Calculated properties

r2SCAN gives a neutral Ni vacancy (site 1 of 3) in Fe3Co4Ni5 (P2/m) (24-atom cell) a density of states within about 0.4 eV of the Fermi level of 0.667 states/eV per atom, a spin polarisation near the Fermi level of -58.80 %, a net spin moment of the cell of 37.91 μB and a largest spin moment on one atom of 3.096 μB. PBEsol gives Mo substituting for W in SrWF5 (C2/c) (1 in 4) a density of states within about 0.4 eV of the Fermi level of 0.094 states/eV per atom, a spin polarisation near the Fermi level of 26.41 %, a net spin moment of the cell of 12 μB and a largest spin moment on one atom of 1.874 μB.